Calculated properties

Formula, Symmetry, Case, Method, Remark, Result
Mo₂La₂O₇, No. 141, -, PBEsol+DMFT, -, largest lasting moment of a d shell in the paramagnet 1.729 μB; largest instantaneous moment of a d shell 2.174 μB
TiZrHf₂S₈, No. 156, -, PBEsol+DMFT, -, largest lasting moment of a d shell in the paramagnet 0.000 μB; largest instantaneous moment of a d shell 1.381 μB
NiPtCoFe, No. 119, -, PBEsol+DMFT, -, largest lasting moment of a d shell in the paramagnet 2.534 μB; largest instantaneous moment of a d shell 2.772 μB
ZnNiRhV, No. 99, "(110) slab, 7.7 Å thick", PBEsol+DMFT, -, largest lasting moment of a d shell in the paramagnet 0.407 μB; largest instantaneous moment of a d shell 1.948 μB; mass enhancement of the quasiparticles 1.347
CrW₄VN₆, No. 156, -, PBEsol+DMFT, -, largest lasting moment of a d shell in the paramagnet 0.970 μB; largest instantaneous moment of a d shell 2.163 μB
ZnRu₂Cr, No. 123, "neutral chromium-on-zinc antisite defect, 32-atom supercell", PBEsol+DMFT, -, largest lasting moment of a d shell in the paramagnet 1.133 μB; largest instantaneous moment of a d shell 2.273 μB
GaNi₄Zr₂Sb, No. 164, "(10-10) slab, 3.6 Å thick", PBEsol+DMFT, -, largest lasting moment of a d shell in the paramagnet 0.092 μB; largest instantaneous moment of a d shell 1.011 μB; mass enhancement of the quasiparticles 1.244
MnFeCo2Ni4, P4/mmm, -, PBEsol+DMFT, -, largest lasting moment of a d shell in the paramagnet 3.095 μB; largest instantaneous moment of a d shell 3.376 μB
GaIrMn₂, No. 123, "zinc substituting for gallium, substitution level 1/8", PBEsol+DMFT, not the ground state, largest lasting moment of a d shell in the paramagnet 2.953 μB; largest instantaneous moment of a d shell 3.250 μB
cubic perovskite MnCsCl₃, -, "bismuth substituting for manganese, substitution level 1/8", PBEsol+DMFT, -, largest lasting moment of a d shell in the paramagnet 4.872 μB; largest instantaneous moment of a d shell 4.885 μB
SnMnFe₂N, No. 123, "cobalt substituting for iron, substitution level 1/12", PBEsol+DMFT, -, largest lasting moment of a d shell in the paramagnet 1.756 μB; largest instantaneous moment of a d shell 2.533 μB
Ir₈NbTa₃, No. 1, -, PBEsol+DMFT, -, largest lasting moment of a d shell in the paramagnet 0.049 μB; largest instantaneous moment of a d shell 1.689 μB; mass enhancement of the quasiparticles 1.007
TiCsTe₂, No. 15, "neutral vacant titanium site, 32-atom supercell", PBEsol+DMFT, -, largest lasting moment of a d shell in the paramagnet 0.837 μB; largest instantaneous moment of a d shell 1.699 μB
Mn₂TaSi, No. 225, "(110) slab, 6.2 Å thick", PBEsol+DMFT, -, largest lasting moment of a d shell in the paramagnet 1.365 μB; largest instantaneous moment of a d shell 2.340 μB; mass enhancement of the quasiparticles 2.429
NiCo₃, No. 166, "(11-20) slab, 3.7 Å thick", PBEsol+DMFT, -, largest lasting moment of a d shell in the paramagnet 1.425 μB; largest instantaneous moment of a d shell 1.819 μB; mass enhancement of the quasiparticles 3.594
V₂Co₂O₇, No. 12, -, PBEsol+DMFT, -, largest lasting moment of a d shell in the paramagnet 2.888 μB; largest instantaneous moment of a d shell 2.914 μB
Co₂DyGe₂, No. 139, "(100) slab, 3.9 Å thick", PBEsol+DMFT, -, largest lasting moment of a d shell in the paramagnet 0.311 μB; largest instantaneous moment of a d shell 1.431 μB; mass enhancement of the quasiparticles 1.423
Ni₅Pd₂Fe, No. 55, "neutral vacant iron site, 32-atom supercell", PBEsol+DMFT, -, largest lasting moment of a d shell in the paramagnet 2.774 μB; largest instantaneous moment of a d shell 2.925 μB
Co₂CrTi, No. 123, "neutral cobalt-on-titanium antisite defect, 32-atom supercell", PBEsol+DMFT, -, largest lasting moment of a d shell in the paramagnet 3.070 μB; largest instantaneous moment of a d shell 3.430 μB
FeNaCs₂H₆, No. 164, -, PBEsol+DMFT, -, largest lasting moment of a d shell in the paramagnet 1.147 μB; largest instantaneous moment of a d shell 1.640 μB
Ni₂PdPt, -, "(11-20)-oriented film, thickness ≈ 8 Å, Zn substituted for the outermost Pd", PBEsol+DMFT, -, largest lasting moment of a d shell in the paramagnet 0.748 μB; largest instantaneous moment of a d shell 1.042 μB; mass enhancement of the quasiparticles 2.869
Ga₂NiFe₄, No. 12, -, PBEsol+DMFT, -, largest lasting moment of a d shell in the paramagnet 1.934 μB; largest instantaneous moment of a d shell 2.397 μB
eta-Fe₅Si₃, -, "vanadium substituting for iron (8-fold site), substitution level 1/20", PBEsol+DMFT, -, largest lasting moment of a d shell in the paramagnet 1.101 μB; largest instantaneous moment of a d shell 2.007 μB
K2H2FeOF5, C2/c, -, PBEsol+DMFT, -, largest lasting moment of a d shell in the paramagnet 4.794 μB; largest instantaneous moment of a d shell 4.813 μB